First-principles data

- amorphous SiO2 with 4.1 OH per nm², reaction Ru(tmm)(CO)3 → Ru(tmm)(CO)2* + CO (Ru(tmm)(CO)3 = tricarbonyl(trimethylenemethane)ruthenium) at a full inhibitor layer of methanesulfonic acid (bound by MeSO3H + OH* → CH3SO3* + H2O; 3.4 per nm²), 1.45 nm² cell: HSE06-D3(BJ)//r2SCAN+rVV10 (remark: not checked against measurements; from a constrained structure, not a true saddle; one patch of a glass that a learned potential made; the constraint may raise the top; the slab has a lower form) transition-state energy (relative to the separated reactants) 2.67 eV, activation barrier (from the adsorbed state) 3.35 eV, shift of the transition-state energy by the inhibitor (inhibited less uninhibited surface, each at its best site) 1.73 eV